With r2SCAN+rVV10, we obtain for a surface Al atom (bonded to 3 O, and to C of the adsorbate; 0.1 Å below the adsorbate-free surface's top heavy atom) beside intact adsorbed GaMe3 on bare amorphous Al2O3 (coverage 0.90 per nm²) (remark: one small patch, and a learned potential made the glass; partly dissociated, with a bond stretched by over 18%; at best metastable, as a reacted form is lower) a smallest bonded Al–O distance of 1.71 Å, a maximum bond distance r_max(Al–O) of 1.80 Å and a substrate–adsorbate bond distance d(Al–C) of 2.03 Å.